| Compound | System | Functional | Remark | Result |
|---|---|---|---|---|
| amorphous In-Ga-O with In:Ga = 1:2 | O atom (bonded to 3 In and 1 Ga; 3.39 Å from the defect) at an O vacancy holding one H (charge +1; as H on metal; the missing O was bonded to 2 In and 1 Ga; nearest metals Ga at 1.9 Å, In at 2.2 Å, In at 2.4 Å, Ga at 3.0 Å and Ga at 3.4 Å) | r2SCAN meta-GGA | such values missed their lab check; a learned potential made the glass; the sign means little, as η is near 1 | ¹⁷O quadrupolar coupling constant C_Q -2.41 MHz; quadrupolar asymmetry 0.94 |
| glassy InGaZnO$_4$ | O atom (bonded to 1 In, 1 Ga and 1 Zn; 2.92 Å from the defect) at an O vacancy holding one H (charge -1; as H on metal; the missing O was bonded to 2 In and 1 Zn; nearest metals In at 1.9 Å, Zn at 2.2 Å, In at 2.2 Å, Ga at 3.3 Å and Ga at 3.6 Å) | HSE06 on r2SCAN geometries | such values missed their lab check; a learned potential made the glass; it may ionize in a larger cell; metals trap two of the electrons, and in HSE06 such forms are almost never as stable as charge +1; includes a lasting rearrangement of the glass | ¹⁷O quadrupolar coupling constant C_Q 5.70 MHz |
| amorphous mixed oxide of indium, gallium and zinc in the atomic proportions 2:2:1 | O atom (bonded to 2 Ga and 1 Zn; 2.73 Å from the defect) at interstitial H (charge +1; as a hydroxyl; nearest metals In at 2.6 Å, Ga at 2.6 Å, In at 2.7 Å, Ga at 2.7 Å and Ga at 3.0 Å) | HSE06 on r2SCAN geometries | such values missed their lab check; a learned potential made the glass | ¹⁷O quadrupolar coupling constant C_Q 5.35 MHz |
| amorphous In-Zn oxide (In:Zn = 1:3) | O atom (bonded to 2 In and 1 Zn at 1.94 to 2.19 Å), defect-free, quenched sample 2 | LAK on r2SCAN geometries | such values missed their lab check; a learned potential made the glass | ¹⁷O quadrupolar coupling constant C_Q 2.70 MHz |
| amorphous mixed oxide of indium, gallium and zinc in the atomic proportions 2:1:3 | O atom (bonded to 2 In, 1 Ga and 1 Zn; 2.84 Å from the defect) at an O vacancy holding two H (charge 0; as two H on metals; the missing O was bonded to 1 In and 2 Zn; nearest metals Zn at 2.2 Å, In at 2.2 Å, Zn at 2.4 Å, In at 2.9 Å and Zn at 3.2 Å) | r2SCAN meta-GGA | such values missed their lab check; a learned potential made the glass | ¹⁷O quadrupolar coupling constant C_Q -2.59 MHz; quadrupolar asymmetry 0.70 |
| glassy Ga$_2$O$_3$ | O atom (bonded to 4 Ga; 3.84 Å from the defect) at interstitial H (charge +1; as a hydroxyl; nearest metals Ga at 2.2 Å, Ga at 2.3 Å, Ga at 2.6 Å, Ga at 2.9 Å and Ga at 2.9 Å) | r2SCAN meta-GGA | such values missed their lab check; a learned potential made the glass; includes a lasting rearrangement of the glass | ¹⁷O quadrupolar coupling constant C_Q -3.05 MHz; quadrupolar asymmetry 0.29 |
| amorphous mixed oxide of indium, gallium and zinc in the atomic proportions 2:1:1 | O atom (bonded to 1 In and 2 Ga at 1.89 to 2.09 Å), undefected host, quenched structure no. 3 | r2SCAN meta-GGA | such values missed their lab check; a learned potential made the glass | ¹⁷O quadrupolar coupling constant C_Q 4.30 MHz; quadrupolar asymmetry 0.53 |
| amorphous In-Ga oxide (In:Ga = 3:1) | O atom (bonded to 2 In and 1 Ga; 3.49 Å from the defect) at an O vacancy holding one H (charge +1; as H on metal; the missing O was bonded to 4 In; nearest metals In at 2.1 Å, In at 2.2 Å, In at 2.3 Å, In at 3.0 Å and Ga at 3.3 Å) | r2SCAN meta-GGA | such values missed their lab check; a learned potential made the glass | ¹⁷O quadrupolar coupling constant C_Q -3.91 MHz; quadrupolar asymmetry 0.57 |
| amorphous mixed oxide of indium, gallium and zinc in the atomic proportions 1:1:2 | O atom (of a hydroxyl; neighbours Zn at 2.14 Å (which has 5 O), In at 2.18 Å (6 O), In at 2.37 Å (6 O); H at 0.967 Å; 0.97 Å from the defect) at interstitial H (charge +1; as a hydroxyl; nearest metals Zn at 2.5 Å, Zn at 2.6 Å, In at 2.7 Å, In at 2.8 Å and Ga at 2.9 Å) | r2SCAN meta-GGA | such values missed their lab check; a learned potential made the glass; includes a lasting rearrangement of the glass | ¹⁷O quadrupolar coupling constant C_Q -6.73 MHz; quadrupolar asymmetry 0.43 |
| amorphous Ga-Zn-O with Ga:Zn = 1:2 | O atom (bonded to 2 Ga and 2 Zn; 3.31 Å from the defect) at an O vacancy (charge 0; the missing O was bonded to 1 Ga and 2 Zn; nearest metals Ga at 1.5 Å, Zn at 1.6 Å, Zn at 2.0 Å, Ga at 3.1 Å and Zn at 3.6 Å) | HSE06 on r2SCAN geometries | such values missed their lab check; a learned potential made the glass | ¹⁷O quadrupolar coupling constant C_Q -2.78 MHz |
| amorphous mixed oxide of indium, gallium and zinc in the atomic proportions 3:1:1 | O atom (neighbours In at 2.01 Å (which has 5 O), In at 2.06 Å (5 O), In at 2.08 Å (6 O); 2.86 Å from the defect) at an O vacancy holding one H (charge +1; as H on metal; the missing O was bonded to 3 In; nearest metals In at 2.0 Å, In at 2.1 Å, In at 2.2 Å, In at 3.2 Å and Ga at 3.6 Å) | LAK on r2SCAN geometries | such values missed their lab check; a learned potential made the glass | ¹⁷O quadrupolar coupling constant C_Q 4.03 MHz; quadrupolar asymmetry 0.70 |
| amorphous mixed oxide of indium, gallium and zinc in the atomic proportions 2:1:2 | O atom (bonded to 1 In, 1 Ga and 1 Zn at 1.91 to 2.07 Å), undefected host, quenched structure no. 1 | r2SCAN meta-GGA | such values missed their lab check; a learned potential made the glass | ¹⁷O quadrupolar coupling constant C_Q 5.48 MHz; quadrupolar asymmetry 0.27 |
| amorphous mixed oxide of indium, gallium and zinc in the atomic proportions 5:1:3 | O atom (bonded to 2 In and 1 Ga at 1.83 to 2.15 Å), undefected host, quenched structure no. 3 | r2SCAN meta-GGA | such values missed their lab check; a learned potential made the glass | ¹⁷O quadrupolar coupling constant C_Q 4.15 MHz; quadrupolar asymmetry 0.26 |
| amorphous In-Ga-Zn oxide (In:Ga:Zn = 1:2:1) | O atom (bonded to 2 In and 1 Ga; 2.72 Å from the defect) at an O vacancy (charge +2; the missing O was bonded to 1 In and 2 Ga; nearest metals Ga at 2.1 Å, In at 2.4 Å, Ga at 2.5 Å, Ga at 3.2 Å and Ga at 3.4 Å) | LAK on r2SCAN geometries | such values missed their lab check; a learned potential made the glass | ¹⁷O quadrupolar coupling constant C_Q 5.34 MHz |
| amorphous Ga-Zn-O with Ga:Zn = 2:1 | O atom (bonded to 3 Ga; 2.66 Å from the defect) at an O vacancy holding two H (charge +2; as one H on metal and a hydroxyl; the missing O was bonded to 3 Ga; nearest metals Ga at 1.6 Å, Ga at 2.0 Å, Ga at 2.3 Å, Zn at 3.1 Å and Ga at 3.2 Å) | LAK on r2SCAN geometries | such values missed their lab check; a learned potential made the glass | ¹⁷O quadrupolar coupling constant C_Q 5.61 MHz |